Relaxed structures from a DFT study of Ga on Si's site near the interface of Si3N4 on the polar faces of GaN

They can include metastable forms and reference structures, such as a clean host or a free molecule. Learned potentials proposed many of the starting structures, and made any amorphous part.

A periodic cell (Ga76H21N146Si49, charge -2, net moment 1 μB), relaxed in r2SCAN:
292
Lattice="11.4786 0 0 -0.4415 11.4701 0 -0.2932 -0.2245 23.9293" pbc="T T T"
N 10.163 1.249 0.466
N 0.057 6.609 0.537
N 9.195 4.4 0.697
N 6.12 4.956 0.745
N 6.996 1.952 0.776
N 3.87 2.687 0.823
N 10.537 9.641 0.781
N 7.39 10.399 0.849
N 4.181 11.118 0.846
N 1.65 0.465 0.941
N 0.782 3.564 0.858
N 3.06 5.763 0.868
N 8.299 7.357 0.882
N 5.236 8.077 0.931
N 2.143 8.85 0.887
Ga 6.454 0.232 1.328
Ga 8.726 2.489 1.259
Ga 10.143 7.84 1.317
Ga 9.196 10.957 1.269
Ga 0.378 1.698 1.417
Ga 5.698 3.146 1.411
Ga 10.969 4.877 1.425
Ga 7.838 5.561 1.438
Ga 4.75 6.274 1.395
Ga 1.8 7.039 1.363
Ga 0.84 10.185 1.388
Ga 3.341 0.913 1.524
Ga 2.612 4.068 1.456
Ga 6.973 8.639 1.499
Ga 3.886 9.343 1.536
N 6.513 0.19 3.338
N 8.777 2.511 3.266
N 10.959 4.837 3.343
N 10.096 7.846 3.286
N 9.192 10.943 3.26
N 0.328 1.76 3.379
N 5.645 3.26 3.366
N 2.567 4.002 3.406
N 7.864 5.556 3.358
N 4.81 6.315 3.38
N 1.685 7.086 3.359
N 6.999 8.623 3.419
N 0.793 10.131 3.383
N 3.453 0.967 3.463
N 3.893 9.367 3.458
Ga 6.995 1.977 3.932
Ga 1.657 0.455 4
Ga 10.062 1.236 3.987
Ga 3.894 2.746 4.046
Ga 0.797 3.523 4.008
Ga 9.198 4.273 3.972
Ga 6.095 5.031 4.009
Ga 3.019 5.811 3.976
Ga -0.062 6.61 4.007
Ga 8.339 7.348 3.987
Ga 5.227 8.088 4.039
Ga 2.101 8.866 4.024
Ga 10.506 9.654 3.955
Ga 7.431 10.437 3.972
Ga 4.338 11.165 4.05
N 6.992 1.989 5.915
N 9.2 4.282 5.926
N 3.01 5.815 5.947
N 8.328 7.354 5.935
N 10.506 9.656 5.925
N 7.436 10.423 5.936
N 1.669 0.467 5.975
N 10.071 1.229 5.953
N 3.891 2.758 5.994
N 0.797 3.524 5.963
N 6.105 5.039 5.954
N -0.083 6.593 5.957
N 5.219 8.103 5.982
N 2.112 8.884 5.978
N 4.333 11.172 6.002
Ga 7.873 5.566 6.55
Ga 6.548 0.216 6.592
Ga 3.431 0.973 6.618
Ga 0.359 1.741 6.62
Ga 8.743 2.5 6.577
Ga 5.668 3.25 6.586
Ga 2.564 4.037 6.602
Ga 10.962 4.802 6.586
Ga 4.774 6.311 6.587
Ga 1.696 7.096 6.587
Ga 10.085 7.888 6.588
Ga 6.993 8.636 6.56
Ga 3.881 9.38 6.598
Ga 0.787 10.159 6.617
Ga 9.195 10.917 6.599
N 8.739 2.511 8.537
N 5.657 3.25 8.541
N 10.972 4.808 8.542
N 7.866 5.584 8.49
N 4.774 6.308 8.538
N 1.697 7.106 8.532
N 10.09 7.918 8.543
N 6.985 8.643 8.508
N 3.875 9.374 8.546
N 6.535 0.208 8.558
N 3.43 0.98 8.582
N 0.368 1.741 8.598
N 2.559 4.033 8.561
N 0.799 10.164 8.595
N 9.199 10.922 8.565
Ga 9.185 4.315 9.121
Ga 6.116 5.035 9.14
Ga -0.073 6.619 9.133
Ga 8.319 7.37 9.116
Ga 5.221 8.107 9.126
Ga 10.067 1.239 9.192
Ga 6.977 1.988 9.193
Ga 3.885 2.766 9.204
Ga 0.81 3.527 9.231
Ga 2.995 5.82 9.18
Ga 2.117 8.877 9.221
Ga 7.431 10.41 9.181
Ga 4.308 11.155 9.17
Ga 1.688 0.458 9.284
Ga 10.53 9.692 9.283
N 9.173 4.359 11.049
N 8.328 7.394 11.035
N 10.042 1.254 11.137
N 6.128 5.012 11.089
N 2.986 5.825 11.122
N -0.078 6.654 11.057
N 5.234 8.084 11.064
N 7.422 10.408 11.149
N 4.269 11.113 11.117
N 6.973 1.969 11.169
N 3.885 2.78 11.166
N 0.8 3.541 11.229
N 2.13 8.853 11.186
N 1.711 0.449 11.293
N 10.544 9.757 11.325
Ga 10.937 4.886 11.641
Ga 6.474 0.153 11.73
Ga 8.755 2.58 11.694
Ga 7.85 5.645 11.716
Ga 4.782 6.289 11.657
Ga 10.073 7.917 11.736
Ga 6.988 8.609 11.703
Ga 3.493 0.99 11.828
Ga 5.66 3.253 11.771
Ga 1.66 7.069 11.811
Ga 3.913 9.303 11.757
Ga 0.327 1.728 11.851
Ga 2.574 4.074 11.882
Ga 9.115 11.007 11.872
Ga 0.913 10.118 12.034
H 0.165 1.544 13.387
H 3.987 1.221 13.478
N 8.93 2.965 13.547
N 4.985 6.165 13.542
N 6.082 -0.091 13.557
N 10.765 5.215 13.573
N 8.053 5.798 13.641
N 9.972 7.833 13.64
N 6.97 8.322 13.6
N 2.903 4.314 13.747
N 1.382 7.132 13.733
N 5.552 3.214 13.827
N 4.028 8.704 13.753
N 8.979 -0.008 13.969
H -0.048 4.542 13.989
N 1.549 9.809 14.007
H 6.515 3.452 14.083
Si 9.125 4.59 14.078
H 4.221 9.646 14.128
Si 8.373 7.443 14.168
Si 5.473 7.652 14.182
Si 4.506 4.719 14.269
Si -0.237 6.843 14.254
H 0.41 2.654 14.406
Si 5.47 1.295 14.473
Si 2.362 8.324 14.511
H 9.288 10.97 14.497
Si 8.781 1.714 14.691
Si 6.912 11.173 14.675
N 0.521 3.392 15.11
N 7.181 1.397 15.22
Si 2.144 3.912 15.216
Si 0.869 10.575 15.303
N 1.458 0.795 15.515
N 9.195 4.334 15.742
N 10.643 10.614 15.723
N 3.341 2.747 15.775
N 4.585 0.474 15.876
N 10.048 1.818 15.896
N 5.668 7.676 15.887
N 8.439 7.877 15.882
N 4.615 4.933 15.978
N -0.394 6.777 16.001
Si 10.587 3.431 16.144
N 6.57 10.232 16.06
Si 2.979 1.19 16.226
N 2.762 7.978 16.193
Si -0.171 0.778 16.302
H 9.052 5.11 16.375
N 1.93 5.204 16.388
Si 6.995 8.59 16.507
H 6.603 2.314 16.736
Si 4.563 3.431 16.792
Si 9.804 7.583 16.889
Si 4.349 7.918 16.899
Si 5.124 10.903 16.944
N 1.27 10.007 16.953
Si 0.496 5.713 17.126
Si 3.419 5.405 17.188
Si -0.378 10.187 17.345
N 5.945 2.73 17.417
N 4.184 9.559 17.491
N 11.079 4.118 17.601
Si 2.477 9.12 17.687
N 2.595 1.327 17.87
H 6.882 5.985 17.89
N 10.255 8.914 17.948
N -0.234 0.289 18.042
N 9.478 6.383 18.049
N 3.596 3.96 18.138
N 4.086 6.668 18.104
N 7 8.65 18.208
N 6.407 0.268 18.264
H 2.159 0.56 18.363
N 0.687 6.682 18.544
Si 8.033 5.991 18.805
Si 5.982 1.798 18.857
Si 2.865 2.641 18.894
Ga 7.189 10.462 18.872
Si 10.127 3.801 19.066
N 9.67 2.137 19.247
Si 10.684 6.382 19.325
N 8.489 4.456 19.402
N 2.114 8.758 19.396
Si 10.446 0.624 19.559
H 8.771 2.17 19.726
Si 10.235 9.194 19.665
N 4.317 2.003 19.764
Si 4.331 6.212 19.822
Si 6.579 8.069 19.788
N 9.019 10.575 19.831
N -0.389 4.861 20.049
Si 1.653 7.213 19.964
N 1.666 2.989 20.076
N 5.487 4.837 20.159
N 4.001 10.516 20.223
N 6.644 2.55 20.27
N 2.637 5.8 20.265
N 7.625 6.822 20.297
N 10.069 7.637 20.256
N 2.24 0.351 20.408
N 4.996 7.743 20.356
Si 7.201 4.177 20.47
N 0.057 9.885 20.502
Si 1.296 4.603 20.634
N 6.675 9.657 20.576
Si 3.923 0.514 20.713
Si 5.061 3.25 20.73
Si 1.843 10.046 20.729
Si 1.277 1.537 21.103
Si 4.954 9.421 21.076
N 11.117 0.933 21.217
H -0.319 10.575 21.151
Si 8.914 7.299 21.444
Si 8.123 10.147 21.423
N 0.786 7.28 21.572
H 0.36 8.208 21.606
N 8.565 0.296 22.094
N 7.4 4.328 22.206
N 8.69 8.788 22.212
N 4.566 3.495 22.339
N 0.885 4.776 22.331
N 4.155 0.828 22.389
N 9.649 5.952 22.35
N 2.213 9.86 22.367
N 10.189 3.044 22.546
H 5.41 6.038 22.527
H 7.735 0.535 22.641
Si 9.931 1.293 22.561
N 1.733 2.229 22.608
Si -0.06 6.183 22.657
N 4.993 9.641 22.711
Si 9.02 4.376 22.865
Si 5.78 4.673 22.933
Si 3.486 2.26 23.037
Si 3.628 10.593 23.008
Si 0.46 3.323 23.068
H 10.191 9.377 23.685
H 7.959 7.235 23.797
H 4.93 8.106 23.849
H 1.917 8.796 23.771
H 6.894 10.039 23.781

A periodic cell (Ga76H21N146Si49, charge +1), relaxed in HSE06:
292
Lattice="11.4786 0 0 -0.4415 11.4701 0 -0.2932 -0.2245 23.9293" pbc="T T T"
H 7.212 10.307 0.047
N 10.195 1.21 0.472
N 0.062 6.6 0.534
N 9.209 4.38 0.697
N 7.028 1.945 0.807
N 3.89 2.673 0.815
N 0.799 3.537 0.833
N 6.137 4.959 0.77
N 2.189 8.842 0.839
N 10.561 9.615 0.799
N 4.323 11.097 0.766
N 1.71 0.413 0.859
N 3.083 5.756 0.875
N 8.325 7.335 0.933
N 5.286 8.067 0.909
N 7.436 10.389 1.027
Ga 8.769 2.479 1.273
Ga 9.253 10.948 1.334
Ga 0.432 1.659 1.383
Ga 5.726 3.147 1.423
Ga 10.986 4.85 1.418
Ga 4.768 6.254 1.434
Ga 1.806 7.01 1.371
Ga 10.156 7.817 1.352
Ga 0.859 10.165 1.403
Ga 6.556 0.262 1.476
Ga 3.391 0.884 1.471
Ga 2.62 4.057 1.454
Ga 7.866 5.544 1.458
Ga 3.938 9.334 1.49
Ga 7.024 8.598 1.573
N 0.371 1.729 3.35
N 8.812 2.492 3.281
N 10.986 4.818 3.337
N 10.121 7.833 3.315
N 9.233 10.926 3.31
N 6.545 0.189 3.418
N 3.488 0.938 3.413
N 5.671 3.248 3.374
N 2.59 3.985 3.399
N 7.888 5.536 3.378
N 4.829 6.308 3.395
N 1.707 7.078 3.353
N 3.923 9.361 3.409
N 0.827 10.113 3.372
N 7.017 8.603 3.474
Ga 1.695 0.439 3.999
Ga 10.105 1.225 4.004
Ga 7.028 1.988 3.975
Ga 3.917 2.724 4.036
Ga 0.821 3.498 4.001
Ga 9.227 4.258 3.985
Ga 6.117 5.02 4.025
Ga 3.036 5.793 3.982
Ga -0.039 6.589 4.017
Ga 8.365 7.322 4.019
Ga 2.136 8.852 4.023
Ga 10.543 9.633 3.983
Ga 7.47 10.417 4.018
Ga 5.24 8.078 4.062
Ga 4.355 11.148 4.067
N 7.013 1.984 5.942
N 9.219 4.27 5.936
N 3.024 5.8 5.946
N 10.532 9.644 5.943
N 1.693 0.454 5.97
N 10.097 1.22 5.966
N 3.908 2.738 5.985
N 0.814 3.506 5.956
N 6.12 5.028 5.965
N -0.064 6.578 5.962
N 8.347 7.34 5.959
N 5.229 8.095 5.994
N 2.135 8.873 5.972
N 7.459 10.412 5.967
N 4.347 11.157 6.008
Ga 6.564 0.206 6.605
Ga 3.45 0.962 6.629
Ga 0.383 1.728 6.628
Ga 8.767 2.49 6.595
Ga 5.679 3.24 6.598
Ga 2.58 4.02 6.598
Ga 10.982 4.785 6.59
Ga 7.889 5.55 6.564
Ga 4.787 6.298 6.595
Ga 1.713 7.082 6.588
Ga 10.105 7.874 6.601
Ga 7.008 8.622 6.577
Ga 3.896 9.37 6.616
Ga 0.812 10.148 6.622
Ga 9.22 10.908 6.616
N 10.982 4.794 8.543
N 7.877 5.571 8.5
N 4.783 6.295 8.542
N 1.706 7.094 8.53
N 6.993 8.633 8.521
N 6.544 0.197 8.568
N 3.443 0.969 8.589
N 0.383 1.729 8.605
N 8.751 2.499 8.55
N 5.665 3.238 8.55
N 2.57 4.021 8.556
N 10.101 7.909 8.551
N 3.885 9.365 8.557
N 0.81 10.156 8.597
N 9.209 10.914 8.579
Ga 9.195 4.306 9.131
Ga 6.125 5.024 9.146
Ga -0.065 6.605 9.134
Ga 8.327 7.36 9.121
Ga 5.23 8.091 9.13
Ga 10.078 1.232 9.201
Ga 6.986 1.977 9.201
Ga 3.892 2.759 9.207
Ga 0.822 3.52 9.234
Ga 3.003 5.808 9.18
Ga 2.124 8.863 9.216
Ga 7.438 10.402 9.188
Ga 4.321 11.145 9.182
Ga 1.702 0.447 9.286
Ga 10.539 9.681 9.281
N 8.325 7.392 11.039
N 10.047 1.251 11.149
N 9.174 4.351 11.057
N 6.129 4.998 11.095
N 2.986 5.817 11.122
N -0.085 6.645 11.054
N 5.235 8.07 11.068
N 4.278 11.102 11.132
N 6.973 1.957 11.177
N 3.882 2.772 11.172
N 0.804 3.539 11.229
N 2.124 8.844 11.174
N 7.42 10.404 11.162
N 1.718 0.442 11.29
N 10.541 9.753 11.321
Ga 10.935 4.879 11.647
Ga 8.753 2.576 11.703
Ga 7.851 5.642 11.718
Ga 4.781 6.272 11.66
Ga 10.07 7.907 11.735
Ga 6.985 8.603 11.705
Ga 3.907 9.285 11.738
Ga 6.478 0.147 11.759
Ga 3.499 0.982 11.818
Ga 0.336 1.728 11.85
Ga 5.659 3.239 11.766
Ga 1.651 7.059 11.799
Ga 2.574 4.073 11.89
Ga 9.113 11.003 11.855
Ga 0.909 10.109 12.01
H 0.183 1.537 13.392
H 3.933 1.197 13.471
N 4.987 6.145 13.549
N 6.075 -0.058 13.598
N 8.898 2.978 13.555
N 10.753 5.215 13.58
N 8.045 5.815 13.641
N 9.96 7.841 13.636
N 6.952 8.339 13.608
N 1.357 7.132 13.717
N 4.005 8.696 13.727
N 5.533 3.176 13.842
N 2.896 4.317 13.764
N 8.943 0.016 14.01
H -0.062 4.552 14.002
N 1.52 9.816 13.967
H 6.498 3.413 14.091
Si 9.11 4.603 14.077
H 4.203 9.635 14.1
Si 8.363 7.459 14.165
Si 5.455 7.649 14.158
Si 4.501 4.704 14.283
Si -0.259 6.848 14.252
H 0.404 2.677 14.426
Si 5.467 1.324 14.495
Si 2.334 8.329 14.465
H 9.263 11.006 14.534
Si 8.77 1.741 14.711
Si 6.889 11.217 14.738
N 0.518 3.401 15.138
Si 2.136 3.931 15.235
N 7.165 1.431 15.28
Si 0.84 10.591 15.259
N 1.468 0.807 15.488
N 9.176 4.354 15.743
N 10.62 10.666 15.693
N 3.347 2.755 15.783
N 4.561 0.473 15.89
N 10.043 1.852 15.904
N 5.637 7.719 15.861
N 8.427 7.924 15.874
N 4.631 4.915 16
N -0.417 6.8 16.003
Si 2.962 1.202 16.226
Si 10.572 3.467 16.152
N 2.736 7.977 16.151
N 6.537 10.318 16.191
Si -0.148 0.828 16.265
H 9.039 5.144 16.356
N 1.909 5.218 16.422
Si 6.969 8.603 16.496
H 6.584 2.195 16.762
Si 4.567 3.409 16.812
Si 9.793 7.627 16.893
Si 4.32 7.9 16.877
N 1.23 10.01 16.892
Si 4.993 10.852 16.967
Si 0.454 5.746 17.144
Si 3.411 5.391 17.188
Si -0.41 10.234 17.313
N 5.905 2.589 17.449
N 4.11 9.517 17.506
N 11.051 4.182 17.602
Si 2.407 9.078 17.578
H 6.854 5.968 17.821
N 2.595 1.329 17.882
N -0.137 0.369 17.998
N 10.273 8.944 17.96
N 3.601 3.963 18.147
N 9.446 6.447 18.072
N 4.042 6.679 18.092
N 6.968 8.593 18.177
H 1.962 0.64 18.258
N 0.614 6.752 18.562
N 5.927 0.07 18.726
Si 7.989 5.998 18.755
Si 2.813 2.671 18.883
Ga 7.344 10.388 18.888
Si 5.842 1.855 18.975
Si 10.085 3.872 19.048
N 9.671 2.201 19.21
N 2.102 8.798 19.33
N 8.438 4.472 19.373
Si 10.602 6.488 19.377
Si 10.433 0.684 19.468
N 9.08 10.698 19.619
H 8.775 2.215 19.693
Si 6.525 8.023 19.745
Si 10.141 9.299 19.68
N 4.223 2.092 19.826
Si 4.261 6.251 19.812
N 4.605 10.997 19.794
Si 1.602 7.231 19.932
N 1.583 3 20.037
N 11.03 4.937 20.047
N 5.419 4.915 20.178
N 2.574 5.825 20.245
N 6.559 2.641 20.308
N 7.531 6.749 20.276
N 4.909 7.809 20.327
N 9.926 7.75 20.324
N 2.265 0.309 20.438
N 6.682 9.578 20.436
Si 7.153 4.281 20.473
Si 1.769 10.041 20.539
Si 1.218 4.626 20.612
N 0.042 9.869 20.622
Si 3.951 0.523 20.695
Si 4.993 3.353 20.764
Si 4.882 9.536 20.881
Si 1.252 1.552 21.07
H -0.314 10.678 21.147
N 11.107 0.92 21.177
Si 8.75 7.307 21.49
H 0.203 8.187 21.525
N 0.736 7.318 21.552
N 3.23 9.935 21.614
Si 7.345 9.994 21.965
N 8.447 0.202 22.195
N 7.373 4.365 22.215
N 0.834 4.773 22.315
N 9.608 5.958 22.348
N 4.219 0.929 22.355
N 4.524 3.59 22.373
N 8.278 8.646 22.394
Si 9.878 1.209 22.545
N 10.152 2.991 22.536
N 5.588 10.069 22.47
H 7.673 0.707 22.642
N 1.747 2.237 22.565
H 5.418 6.091 22.57
Si -0.116 6.178 22.645
Si 9.004 4.362 22.862
Si 3.482 2.336 23.031
Si 0.427 3.302 23.043
Si 5.78 4.718 22.963
Si 4.137 10.828 22.958
H 1.936 8.615 23.749
H 10.188 9.369 23.71
H 5.041 7.894 23.822
H 7.985 7.303 23.855

A periodic cell (Ga76H21N146Si49, net moment 1 μB), relaxed in HSE06:
292
Lattice="11.4786 0 0 -0.4415 11.4701 0 -0.2932 -0.2245 23.9293" pbc="T T T"
H 7.204 10.31 0.058
N 10.178 1.213 0.477
N 0.047 6.604 0.529
N 9.195 4.385 0.697
N 7.016 1.947 0.816
N 3.877 2.68 0.82
N 0.78 3.544 0.843
N 6.123 4.956 0.75
N 2.177 8.846 0.846
N 10.548 9.621 0.797
N 4.302 11.104 0.806
N 1.696 0.42 0.877
N 3.069 5.758 0.876
N 8.311 7.342 0.928
N 5.271 8.069 0.92
N 7.424 10.394 1.039
Ga 8.758 2.483 1.27
Ga 10.143 7.821 1.342
Ga 9.239 10.953 1.333
Ga 0.414 1.666 1.383
Ga 5.713 3.151 1.418
Ga 10.969 4.86 1.415
Ga 7.849 5.548 1.445
Ga 4.759 6.252 1.421
Ga 1.792 7.015 1.359
Ga 0.848 10.167 1.401
Ga 6.537 0.263 1.476
Ga 3.377 0.891 1.485
Ga 2.604 4.06 1.452
Ga 3.923 9.334 1.508
Ga 7.01 8.602 1.573
N 8.803 2.497 3.282
N 10.975 4.824 3.336
N 1.698 7.082 3.349
N 10.112 7.837 3.31
N 9.225 10.93 3.312
N 6.536 0.193 3.422
N 3.477 0.945 3.425
N 0.359 1.735 3.353
N 5.661 3.253 3.373
N 2.579 3.989 3.399
N 7.877 5.541 3.37
N 4.821 6.31 3.389
N 3.914 9.362 3.424
N 0.817 10.116 3.374
N 7.008 8.606 3.476
Ga 1.683 0.443 3.999
Ga 10.095 1.229 4.004
Ga 7.019 1.992 3.972
Ga 3.907 2.731 4.037
Ga 0.81 3.505 3.998
Ga 9.216 4.264 3.98
Ga 6.108 5.025 4.021
Ga 3.027 5.798 3.975
Ga -0.047 6.595 4.013
Ga 8.357 7.326 4.015
Ga 2.125 8.854 4.025
Ga 10.533 9.636 3.982
Ga 7.461 10.421 4.017
Ga 5.233 8.078 4.062
Ga 4.347 11.153 4.071
N 7.008 1.988 5.939
N 9.214 4.275 5.932
N 3.02 5.805 5.942
N 10.526 9.646 5.941
N 1.686 0.457 5.969
N 10.091 1.224 5.965
N 3.902 2.744 5.983
N 0.808 3.511 5.953
N 6.115 5.033 5.961
N -0.068 6.583 5.959
N 8.343 7.343 5.956
N 5.225 8.097 5.995
N 2.128 8.876 5.971
N 7.454 10.415 5.967
N 4.342 11.161 6.009
Ga 6.559 0.21 6.605
Ga 3.444 0.966 6.627
Ga 0.378 1.732 6.626
Ga 8.762 2.495 6.591
Ga 5.673 3.245 6.595
Ga 2.574 4.025 6.597
Ga 10.977 4.791 6.588
Ga 7.884 5.554 6.562
Ga 4.782 6.301 6.595
Ga 1.709 7.086 6.588
Ga 10.101 7.877 6.602
Ga 7.004 8.625 6.576
Ga 3.891 9.372 6.614
Ga 0.806 10.15 6.623
Ga 9.215 10.911 6.616
N 8.752 2.505 8.544
N 5.662 3.243 8.544
N 10.983 4.799 8.539
N 7.875 5.574 8.497
N 4.783 6.298 8.541
N 1.707 7.098 8.528
N 6.993 8.637 8.518
N 6.543 0.202 8.565
N 3.44 0.973 8.581
N 0.381 1.733 8.598
N 2.568 4.026 8.552
N 10.102 7.912 8.55
N 3.883 9.367 8.552
N 0.808 10.155 8.593
N 9.209 10.916 8.575
Ga 9.197 4.311 9.129
Ga 6.124 5.026 9.148
Ga -0.062 6.609 9.137
Ga 8.328 7.363 9.12
Ga 5.229 8.096 9.13
Ga 10.079 1.234 9.197
Ga 6.985 1.985 9.194
Ga 3.89 2.76 9.209
Ga 0.822 3.523 9.232
Ga 3.003 5.811 9.182
Ga 2.125 8.867 9.221
Ga 7.437 10.406 9.191
Ga 4.315 11.15 9.181
Ga 1.7 0.448 9.284
Ga 10.539 9.686 9.288
N 8.332 7.392 11.034
N 10.049 1.254 11.139
N 9.182 4.357 11.052
N 6.133 4.999 11.095
N 2.99 5.821 11.121
N -0.074 6.649 11.056
N 5.238 8.074 11.064
N 4.274 11.107 11.119
N 6.978 1.972 11.164
N 3.883 2.774 11.162
N 0.807 3.541 11.223
N 2.131 8.847 11.177
N 7.42 10.411 11.159
N 1.71 0.438 11.265
N 10.543 9.755 11.321
Ga 10.944 4.883 11.649
Ga 6.47 0.165 11.736
Ga 8.761 2.581 11.696
Ga 7.856 5.643 11.719
Ga 4.786 6.278 11.658
Ga 10.077 7.909 11.736
Ga 6.991 8.604 11.701
Ga 3.915 9.296 11.745
Ga 0.341 1.724 11.841
Ga 5.653 3.238 11.764
Ga 1.662 7.065 11.812
Ga 3.483 0.979 11.853
Ga 2.58 4.071 11.887
Ga 9.115 11.011 11.869
Ga 0.917 10.115 12.016
H 3.762 1.145 13.437
H 0.201 1.53 13.383
N 8.935 2.973 13.545
N 4.999 6.146 13.54
N 6.097 0.009 13.573
N 10.773 5.22 13.579
N 8.063 5.804 13.638
N 9.975 7.838 13.633
N 6.97 8.322 13.594
N 1.378 7.141 13.731
N 4.03 8.703 13.733
N 2.893 4.33 13.757
N 5.541 3.174 13.863
N 8.999 0.006 13.959
H -0.043 4.554 14.002
N 1.544 9.819 13.976
H 6.505 3.445 14.084
Si 9.134 4.598 14.075
H 4.228 9.636 14.12
Si 8.379 7.45 14.167
Si 5.475 7.644 14.168
Si 4.488 4.722 14.286
Si -0.241 6.854 14.26
H 0.428 2.674 14.432
Si 2.362 8.338 14.488
H 9.303 10.99 14.504
Si 5.59 1.365 14.563
Si 8.827 1.729 14.697
Si 6.936 11.193 14.676
N 0.529 3.411 15.132
Si 2.141 3.951 15.24
N 7.244 1.414 15.274
Si 0.879 10.598 15.275
N 1.504 0.813 15.497
N 9.193 4.344 15.739
N 10.658 10.662 15.701
N 3.347 2.791 15.794
N 4.633 0.545 15.889
N 10.084 1.843 15.895
N 5.669 7.685 15.866
N 8.447 7.902 15.873
N 4.594 4.968 15.992
N -0.41 6.803 16.006
N 6.576 10.25 16.047
Si 3.009 1.223 16.222
Si 10.592 3.462 16.154
N 2.778 7.998 16.174
Si -0.113 0.821 16.28
H 9.046 5.13 16.356
N 1.898 5.242 16.415
Si 6.994 8.602 16.483
H 6.614 2.373 16.769
Si 4.555 3.473 16.818
Si 9.804 7.628 16.901
Si 4.371 7.939 16.892
N 1.268 10.019 16.91
Si 5.161 10.931 16.955
Si 3.391 5.443 17.189
Si 0.448 5.751 17.151
Si -0.377 10.225 17.326
N 5.935 2.763 17.438
N 4.184 9.589 17.464
N 11.06 4.179 17.604
Si 2.483 9.134 17.603
H 6.87 5.97 17.808
N 2.608 1.339 17.875
N -0.127 0.36 18.011
N 10.291 8.941 17.962
N 9.459 6.447 18.078
N 4.064 6.701 18.108
N 3.577 4 18.156
N 6.964 8.636 18.169
N 6.414 0.273 18.303
H 1.991 0.636 18.254
N 0.618 6.742 18.57
Si 7.992 6.013 18.757
Si 5.986 1.814 18.863
Si 2.831 2.675 18.881
Ga 7.291 10.475 18.912
Si 10.095 3.869 19.05
N 9.683 2.199 19.208
N 2.132 8.781 19.339
N 8.453 4.486 19.376
Si 10.609 6.488 19.392
Si 10.422 0.665 19.474
N 9.068 10.683 19.635
H 8.771 2.208 19.659
Si 6.505 8.064 19.729
Si 10.149 9.305 19.684
N 4.276 2.047 19.776
Si 4.274 6.208 19.817
Si 1.618 7.225 19.925
N 1.606 2.989 20.057
N -0.44 4.928 20.053
N 4.12 10.674 20.075
N 5.44 4.869 20.17
N 2.581 5.809 20.25
N 6.609 2.599 20.273
N 7.523 6.785 20.254
N 9.926 7.754 20.332
N 4.912 7.744 20.376
N 6.581 9.615 20.446
N 2.233 0.317 20.507
Si 7.169 4.243 20.456
Si 1.229 4.62 20.618
N 0.074 9.861 20.598
Si 1.834 10.025 20.573
Si 3.902 0.596 20.708
Si 5.04 3.288 20.73
Si 4.794 9.399 21.017
Si 1.221 1.55 21.098
H -0.284 10.651 21.142
N 11.077 0.919 21.196
N 0.729 7.302 21.539
Si 8.729 7.318 21.475
H 0.222 8.188 21.51
N 3.075 9.694 21.886
Si 7.287 9.985 21.963
N 8.405 0.195 22.217
N 7.369 4.347 22.203
N 4.544 3.53 22.344
N 0.824 4.772 22.322
N 9.59 5.962 22.343
N 4.183 0.889 22.381
N 8.238 8.646 22.386
Si 9.849 1.203 22.541
N 10.136 2.991 22.546
H 5.387 6.061 22.547
N 1.726 2.241 22.591
Si -0.13 6.18 22.628
N 5.535 9.996 22.552
H 7.639 0.708 22.666
Si 8.994 4.364 22.856
Si 5.77 4.693 22.934
Si 3.468 2.319 23.036
Si 4.065 10.772 22.994
Si 0.41 3.307 23.051
H 10.179 9.38 23.708
H 7.969 7.318 23.85
H 5.024 7.922 23.834
H 1.954 8.645 23.756
